Computed values

Within r2SCAN, orthorhombic Ga2 Sr3 Zn3 in No. 63 is found to have a C_abs/V of a small sphere in water (400–700 nm) of 21 μm²/μm³ and a C_abs/V of a small sphere in water (700–1350 nm) of 5.6 μm²/μm³.
trigonal Cl6 In1 Pu2 in No. 162 was studied in r2SCAN+rVV10 shifted to the HSE06 gap, where its refractive index n (λ → ∞) equals 2.46, its ε∞ equals 6.06, its index of refraction n for 589 nm light equals 2.01, its birefringence Δn at long wavelengths equals 1.285, its optical anisotropy Δn (589 nm) equals 0.297 and its E_onset (direct absorption, α = 1/μm) equals 0.68 eV.
triclinic C6H18N16O6 in No. 2 was studied in r2SCAN+rVV10, where its atomic volume equals 8.4 Å³ per atom.
Within r2SCAN+rVV10, Ta2Te in P4/nmm is found to have a modulus of rigidity (G) of 29.0 GPa, an elastic modulus of 76.9 GPa, a Poisson coefficient of 0.33, a calculated density of 12.6 g cm⁻³, an incompressibility K of 62.1 GPa and a universal anisotropy of 4.7.
Within r2SCAN, monoclinic Ga4 La3 Ni7 in No. 12 is found to have an ωp of 3.06 eV, an RMS Fermi velocity of 3.35 ×10⁵ m/s, a ρλ of 19.1 ×10⁻¹⁶ Ω m², an ωp,min of 2.19 eV, a highest plasma frequency ωp in any direction of 3.86 eV and a ρ0λ along the best axis of 12.1 ×10⁻¹⁶ Ω m².
monoclinic Ag1 Br4 Ni1 in No. 10 was studied in r2SCAN+U+rVV10, where its Ag atomic magnetic moment μ(Ag) equals 0.28 μ_B and its Ni atomic magnetic moment μ(Ni) equals 1.64 μ_B.
orthorhombic Fr1 Hg1 Na1 Se2 in No. 67 was studied in r2SCAN+rVV10, where its energy above the convex hull equals 0.0 meV/atom, its calculated density equals 6.04 g cm⁻³ and its energy of formation including the spin-orbit interaction equals -0.991 eV/atom.
Y10RuIn3 in P63/mmc was studied in r2SCAN, where its In 5p electron count per atom (filled states) equals 2.5 and its In 5p-band center vs. EF (occupied states) equals -1.91 eV.